InLiKF5 (space group C2/c) by DFT-r2SCAN -> me* (DOS) 0.69 mₑ, electron effective density of states (Nc) at 300 K 1.5e+19 cm⁻³, energy separation to the next conduction band 2.21 eV, hole mass 11 mₑ, valence-band density-of-states effective mass 23 mₑ, NV (300 K) 2.8e+21 cm⁻³
Pt9Mn2Ta (space group P4/mmm) by DFT-r2SCAN -> mean Bader atomic volume of tantalum 11.4 Å^3, mean Bader atomic volume of manganese 9.8 Å^3, mean Bader atomic volume of platinum 16.8 Å^3
InNi2Sr2 (space group Cmmm) by DFT-r2SCAN -> absorption cross section per particle volume (C_abs/V) for a small sphere immersed in water, 400 to 700 nm 23 μm²/μm³, absorption cross section per particle volume (C_abs/V) for a small sphere immersed in water, 700 to 1350 nm 7.4 μm²/μm³
Al4Ir4Sr3 (space group I-43m) by DFT-r2SCAN -> heat of formation -0.68 eV atom⁻¹
BiYO4 (space group P21/c) by DFT-r2SCAN -> energy offset between the first and second valence bands 0.00 eV
TiHoSi (space group P4/nmm) by DFT-r2SCAN -> interband part of Im ε(ω) at a photon energy of 3 eV 12, interband part of Im ε(ω) at a photon energy of 5 eV 6.6
SnRaS3 (space group Pnma) by r²SCAN+rVV10 -> average volume per atom 25.6 Å3/atom
La6Ge2Sb3Te (space group C2/m) by r²SCAN+rVV10 -> La 5d partial density of states at the Fermi level per eV per La atom 0.33, La 4f partial density of states at the Fermi level per eV per La atom 0.086, Ge 4s partial density of states at the Fermi level per eV per Ge atom 0.002, Ge 4p partial density of states at the Fermi level per eV per Ge atom 1.13, Sb 5s partial density of states at the Fermi level per eV per Sb atom 0.004, Sb 5p partial density of states at the Fermi level per eV per Sb atom 0.39